Crystal & Theory & Remark & Molar reaction enthalpy Δ$_r$H at T = 298 K [kJ mol⁻¹] \\
\hline
gas-phase reaction Ta(CH$_3$)$_3$Cl$_2$ + CH$_3$SH → Ta(CH$_3$S)(CH$_3$)$_3$Cl + HCl & r2SCAN-D4//ωB97X-D3(BJ) & the same calculation in ωB97M-V missed its lab check on transition metals' reaction enthalpies & 63.5 \\
gas-phase protolysis Pt(CH3)(NH2)2Cp + NH3 → Pt(NH2)3Cp + CH4 & r2SCAN-D4//ωB97X-D3(BJ) & the same calculation in ωB97M-V missed its lab check on transition metals' reaction enthalpies; a ground state's spin is unsure & 25.9 \\